Crystal; Case; Theory; Remark; Reaction energy relative to the bare film per O replaced by NH, with NH₃ consumed and H₂O released (negative if favorable) [eV]
substrate-free ZrO₂ film 8 cation layers thick, cut parallel to the (100) plane of the tetragonal P42/nmc crystal; indexed with a = 3.6 Å, b = 3.6 Å, c = 5.2 Å, 1 × (O → NH) per 37 Å² on each surface; HSE06 on r2SCAN+rVV10 geometries; "not checked against measurements; it may have no barrier to the lower form; rough, as the bare film leaves this phase; only metastable"; 1.648